First-principles data

[transition-state theory on RPBE with r²SCAN+rVV10's prefactor] a single F adatom on Pt(100) (remark: the same calculation in r2SCAN+rVV10 missed its lab check on barriers; only a scale, as the barrier is under 3 kT): jump rate per path along the easiest diffusion direction at 100 °C = 5.1e+11 s⁻¹, jump rate per path along the easiest diffusion direction at 250 °C = 1.2e+12 s⁻¹, jump rate per path along the easiest diffusion direction at 400 °C = 2e+12 s⁻¹
[transition-state theory on PBEsol with r²SCAN+rVV10's prefactor] lone Fe ad-atom on Zn(0001) (remark: the same calculation in r2SCAN+rVV10 missed its lab check on barriers): jump rate per path along the easiest diffusion direction at 25 °C = 6.6e+09 s⁻¹, jump rate per path along the easiest diffusion direction at 100 °C = 2.2e+10 s⁻¹, jump rate per path along the easiest diffusion direction at 250 °C = 8.9e+10 s⁻¹
[transition-state theory on PBEsol with r²SCAN+rVV10's prefactor] single Ni atom adsorbed on monolayer 1T-PtS₂ (remark: the same calculation in r2SCAN+rVV10 missed its lab check on barriers): jump rate per path along the easiest diffusion direction at 25 °C = 4.6e+06 s⁻¹, jump rate per path along the easiest diffusion direction at 100 °C = 6.9e+07 s⁻¹, jump rate per path along the easiest diffusion direction at 250 °C = 1.5e+09 s⁻¹, jump rate per path along the easiest diffusion direction at 400 °C = 8.3e+09 s⁻¹
[transition-state theory on RPBE with r²SCAN+rVV10's prefactor] lone Au ad-atom on Ir(100) (remark: the same calculation in r2SCAN+rVV10 missed its lab check on barriers): jump rate per path along the easiest diffusion direction at 25 °C = 37000 s⁻¹, jump rate per path along the easiest diffusion direction at 100 °C = 1.3e+06 s⁻¹, jump rate per path along the easiest diffusion direction at 250 °C = 7.6e+07 s⁻¹, jump rate per path along the easiest diffusion direction at 400 °C = 7.2e+08 s⁻¹
[transition-state theory on r²SCAN+rVV10] isolated Al atom on a single WSe₂ layer (remark: this method missed its lab check on barriers; the program warned about an electronic state; only a scale, as the barrier is under 3 kT): jump rate per path along the easiest diffusion direction at 400 °C = 2.1e+11 s⁻¹
[transition-state theory on rev-vdW-DF2 with r²SCAN+rVV10's prefactor] single Sn atom adsorbed on Si(111) with a monolayer of Cl (one atop each top-layer Si atom) (remark: the same calculation in r2SCAN+rVV10 missed its lab check on barriers; the adatom is metastable, as it's lower once it enters or rearranges the surface): jump rate per path along the easiest diffusion direction at 25 °C = 5200 s⁻¹, jump rate per path along the easiest diffusion direction at 100 °C = 300000 s⁻¹, jump rate per path along the easiest diffusion direction at 250 °C = 3.1e+07 s⁻¹, jump rate per path along the easiest diffusion direction at 400 °C = 4.1e+08 s⁻¹
[transition-state theory on r²SCAN+rVV10 with PBEsol's prefactor] a single Co adatom on one layer of pseudomorphic Ru on Rh(111) (remark: not checked against measurements; the program warned about an electronic state; the slab's magnetism may be an artefact; the added element's arrangement is assumed): jump rate per path along the easiest diffusion direction at 25 °C = 8.1e+08 s⁻¹, jump rate per path along the easiest diffusion direction at 100 °C = 4.3e+09 s⁻¹, jump rate per path along the easiest diffusion direction at 250 °C = 2.8e+10 s⁻¹, jump rate per path along the easiest diffusion direction at 400 °C = 8e+10 s⁻¹
[transition-state theory on RPBE with r²SCAN+rVV10's prefactor] Ti/Cu(110) (single adatom, 1.5% biaxial tensile strain) (remark: not checked against measurements; the adatom is metastable, as it's lower once it enters or rearranges the surface): jump rate per path along the easiest diffusion direction at 25 °C = 2.9e+09 s⁻¹, jump rate per path along the easiest diffusion direction at 100 °C = 1.1e+10 s⁻¹, jump rate per path along the easiest diffusion direction at 250 °C = 5.4e+10 s⁻¹